Within HSE06, a tungsten-for-silicon substitution (W_{Si}) in 4H-carborundum (4H polytype, charge 0, spin 1, on the quasi-cubic site of Si, about C3v symmetry, nucleus: C with 4 Si at 1.88 to 1.89 Å, 4.88 Å from the atom with the most spin, mean of 3 alike) is found to have an isotropic ¹³C hyperfine coupling constant of 2.04 MHz, a b(¹³C) (where A∥ = a + 2b) of 0.36 MHz, a spin density integrated over the atom's Voronoi cell of 0.005 electrons, an integrated s spin density inside the atomic PAW sphere of 0.001 electrons and a spin-up minus spin-down p occupation in the atom's PAW sphere of 0.002 electrons.
Within r2SCAN on HSE06 geometries, a vacancy of C next to a vacancy of C in C in Fd-3m (charge 0, spin 1, about C2 symmetry, nucleus: C with 4 C at 1.54 to 1.56 Å, 4.4 Å from the atom with the most spin, mean of 2 alike) (remark: the ground state is unsure; may be spin-contaminated; in a test radical the isotropic part was over 25% off the all-electron value) is found to have an isotropic ¹³C hyperfine coupling constant of -8.24 MHz and a b(¹³C) (where A∥ = a + 2b) of -1.37 MHz.